First-principles data

crystal & symmetry & case & theory & remark & result \\
\hline
SnGe3Se3Te & Cm & (010) surface, 6.1 Å film & DFT-r2SCAN & - & electron affinity χ 4.21 eV \\
Rh5Pt4 & I4/mmm & (001) surface, 5.8 Å film & DFT-HSE06 & - & work function φ 5.30 eV \\
ScIn6GaN8 & Pm & neutral N interstitial, 32-atom cell & DFT-PBEsol & - & theoretical energy gap between occupied and unoccupied states 0.000 eV \\
FeN$_{2}$ & Pnnm & - & MACE-MPA-0 (machine-learned potential) & doubtful: it relaxed to a cell whose proportions differ from the given one's by over 8% & E$_{f}$ 0.09 eV/atom \\
Pt8Ag & P-31m & (0001) surface, 13.6 Å film & DFT-r2SCAN & - & theoretical band-gap energy 0.00 eV \\
LiCaGaN$_{2}$ & P2$_{1}$/c & point defect P$_{\mathrm{N}}$ (site 2 of 2), 1-in-16 replacement & DFT-HSE06 & - & ΔE$_{sub}$ 1.27 eV \\
InAlPSb & R3m & neutral P vacancy (next to 4 Al), 32-atom cell & DFT-PBEsol & - & theoretical energy gap between occupied and unoccupied states 0.000 eV \\
CoPt$_{2}$Ni(11$\bar{2}$0) surface & R$\bar{3}$m & d$_{slab}$ = 8.0 Å & DFT-PBEsol & - & surface energy σ 2.44 J m-2 \\